Crystal & Space group & Functional & Result \\
\hline
Ba2IrSr & Cmmm & r²SCAN+rVV10 & distance between the nearest barium and iridium atoms 2.98 Å; distance between the nearest strontium and iridium atoms 3.03 Å \\
MnO4Rh2 & Fd-3m & r²SCAN+U & distance between the nearest rhodium and oxygen atoms 2.05 Å; distance between the nearest manganese and oxygen atoms 2.06 Å \\
Au2Ba6Zn & Fmmm & r²SCAN+rVV10 & distance between the nearest barium and gold atoms 3.37 Å; distance between the nearest barium and zinc atoms 3.43 Å \\
OZn & - & r²SCAN & distance between the nearest zinc and oxygen atoms 1.97 Å \\